* BiSe2 (#12), isolated sheet, 1L: HSEsol+SOC ionization energy 5.81 eV
* AlB2PAs2 (#44), (100) face, thickness t = 7.0 Å: PBEsol ionization energy 5.44 eV